Crystal & Case & Theory & Remark & Result \\
\hline
O vacancy near the interface of SiO2 on Si3N4 (model 2) & d = 1.3 Å from interface 1 into a-SiO2, local coordination 2 × Si, EF = EV (a-Si3N4), μ ref. O2 molecule & r2SCAN & one site in one model; includes a wider rearrangement of the stack; not checked against measurements & formation energy for a defect charge of -1 8.55 eV; formation energy for a defect charge of -2 11.75 eV \\
interstitial O near the Si4O5N2/Si(001) interface & 0.5 Å into the amorphous Si4O5N2 from interface 1, bonded to 2 Si at charge 0, Fermi level at the VBM of Si, against O2 molecules & r2SCAN & one site in one model; the defect moves or rebonds away from this site; not checked against measurements & formation energy for a defect charge of 0 -4.74 eV \\
near-interface V_Si at Al2O3/4H-SiC(0001) & 0.8 Å into the 4H-SiC from interface 1, the Si face, (0001), of 4H-SiC against Al2O3, at a site bonded to 3 C + 1 O, Fermi level at the VBM of 4H-SiC, against Si & HISS & one site in one model; the defect moves or rebonds away from this site; not converged with the cell's size; not checked against measurements & formation energy for a defect charge of -3 13.75 eV; formation energy for a defect charge of -4 15.29 eV \\
interstitial O in amorphous In-Ga oxide (In:Ga = 1:1) & at a site where it rests at charge 0 as a peroxide ion, with O bonded to In at 2.17 Å, In at 2.19 Å, and O bonded to Ga at 1.96 Å, Ga at 2.20 Å, In at 2.29 Å, Fermi level at the conduction band minimum, against ½O2 & DD-PBE0 & a learned potential made the glass; not checked against measurements, and a related check on crystals missed; one site in one model; includes a lasting rearrangement of the glass & energy of formation for charge state -2 -1.71 eV \\
atomic Ru adsorbed on Ru(0001) precovered with 3.9 CO per nm² & lateral cell area: 1.02 nm² & optB88-vdW//rev-vdW-DF2 & the same calculation in rev-vdW-DF2 missed its lab check on clean surfaces & formation energy with respect to Ru(s) 1.38 eV; ΔΔE_ads vs. clean surface (positive = weaker binding) 0.13 eV \\
Hf(CH3NCH2)(N(CH3)2)3 adsorbed on Si-terminated HfSi(210) (axes b < c < a) & - & optB88-vdW//rev-vdW-DF2 & the same calculation in rev-vdW-DF2 missed its lab check & formation energy relative to Hf(s), CH4(g), NH3(g) and H2(g) 2.56 eV \\
CH2CCHC(CH)O adsorbed on the Al/Ru termination of RuAl(110) & - & rev-vdW-DF2 & this method missed its lab check & formation energy E_f with respect to gaseous CH4, H2O and H2 5.17 eV \\
interstitial O in amorphous In-Ga-Zn oxide (In:Ga:Zn = 2:1:1) & at a site where it rests at charge 0 as a peroxide ion, with O bonded to Zn at 2.06 Å, In at 2.18 Å, In at 2.40 Å, and O bonded to In at 2.16 Å, In at 2.19 Å, Zn at 2.28 Å, Fermi level at the conduction band minimum, against ½O2 & HISS & a learned potential made the glass; not checked against measurements, and a related check on crystals missed; one site in one model; a lower form exists & energy of formation for charge state -2 -1.53 eV \\
cyclo[CCHCHCHCHCH] adsorbed on Si-terminated tetragonal WSi2(112) precovered with 14.5 Si per nm² & 1.24 nm² cell & RPBE//rev-vdW-DF2 & the same calculation in rev-vdW-DF2 missed its lab check on clean surfaces; the surface itself rearranges; the layer rearranges into a lower form than its reference; the search may have missed a lower arrangement of the layer & formation energy (reference species: CH4(g), H2(g)) 6.76 eV; ΔΔE_ads vs. clean surface (positive = weaker binding) -0.06 eV \\
SiH3 adsorbed on Ru/Si-terminated CsCl-type RuSi(110) precovered with 6.2 CO per nm² & lateral cell area: 0.97 nm² & RPBE//rev-vdW-DF2 & the same calculation in rev-vdW-DF2 missed its lab check on clean surfaces & formation energy (reference species: SiH4(g), H2(g)) -0.23 eV; ΔΔE_ads vs. clean surface (positive = weaker binding) 0.59 eV \\
SiH2CH3 adsorbed on the Cp-precovered, Co/Si-terminated CoSi(100) surface (1.9 Cp/nm²) & lateral cell area: 1.56 nm² & RPBE//rev-vdW-DF2 & the same calculation in rev-vdW-DF2 missed its lab check on clean surfaces & formation energy E_f with respect to gaseous CH4, SiH4 and H2 -0.21 eV \\
zinc on the aluminum site near the interface of a-Al2O3 on a-InGaZnO4 & 0.9 Å into the amorphous Al2O3 from interface 1, at a site bonded to 4 O, Fermi level at the VBM of amorphous InGaZnO4, against hcp Zn and fcc Al & HISS & one site in one model; a hybrid's energy for a metal is a doubtful reference; not checked against measurements & formation energy for a defect charge of -1 7.61 eV \\
Ta(CH3O)2(NH2) adsorbed on N-terminated ε-TaN(10-11) & - & r2SCAN+rVV10//rev-vdW-DF2 & the same calculation in rev-vdW-DF2 missed its lab check & E_form (ref. Ta(s), CH4(g), H2O(g), NH3(g), H2(g)) -2.81 eV \\
Si on Hf's site near the interface of HfO2 on Si(001) & 6.2 Å into the amorphous HfO2 from interface 1, the upper (001) face of Si against HfO2, at a site bonded to 6 O, Fermi level at the VBM of Si, against Si and hcp Hf & r2SCAN & one site in one model; not converged with the cell's size; not checked against measurements & formation energy for a defect charge of 0 1.89 eV \\
O vacancy in the vicinity of the a-Al2O3/a-ZrO2 interface & 3.2 Å from interface 1 on the amorphous ZrO2 side, bonded to 3 Zr atoms, EF at the valence-band top of amorphous ZrO2, relative to molecular O2 & HISS & one site in one model; a lower structure may be missing; not checked against measurements & formation energy for a defect charge of +2 -3.91 eV \\
V_Ge near the SiO2/Si0.5Ge0.5(001) interface with Si0.5Ge0.5 coherently strained to Si & 3.3 Å from interface 2 into the Si0.5Ge0.5, site bonded to 2 Ge plus 2 Si, EF at Si0.5Ge0.5 valence-band top, chemical potential from Ge & HISS & one site in one model; not checked against measurements & formation energy for a defect charge of 0 4.26 eV \\